Computed values

According to PBEsol on HSE06 geometries, Ir on Zr's site in monoclinic ZrO2 (P21/c) (charge -2, spin 1/2, about C1 symmetry, nucleus: Zr with 7 O at 2.05 to 2.22 Å, 3.58 Å from the atom with the most spin) (remark: hardly checked against measurements for such a metal; this charge is never the stable one; the isotropic part lacks core polarization) has a ⁹¹Zr dipolar hyperfine term T (A∥ = a_iso + 2T) of -1.25 MHz.